| compound | case | method | remark | Rh-C distance in the transition state (breaking bond) [Å] | C-O distance in the transition state (forming bond) [Å] | magnitude of the transition state's imaginary frequency (rigid slab) [cm-1] | net Bader charge on the adsorbate in the transition state [e] | zero-point correction to the forward barrier [eV] |
|---|---|---|---|---|---|---|---|---|
| reaction Rh(acac)(cod)* + O* → Rh(acac)* + cyclo[CH(O)CH2CH2CHCHCH2CH2CH]* on Rh(111) precovered with 7.6 O per nm² | 1.57 nm² cell, acac: acetylacetonate, cod: 1,5-cyclooctadiene | rev-vdW-DF2 | the layer has a lower arrangement that the search missed; the barrier may be too high, as the path starts above the reactants' lowest state; the layer rearranges into a higher form than its reference, and a lower one may exist; the search may have missed a lower arrangement of the layer; the barrier may be too low, as DFT didn't follow the whole path; DFT didn't follow the whole path | 2.15 | 2.12 | 354 | -0.17 | -0.10 |